Simulation summary

CdN<sub>2</sub>Zr (space group No. 141), uniaxial [001] strain of +1.5%, laterally clamped / HSE06 / computed band-gap energy: 1.44 eV
CaK<sub>2</sub>Se<sub>2</sub> (space group No. 164), (10-10) plane strained biaxially by -0.8% / LDA / computed band-gap energy: 2.20 eV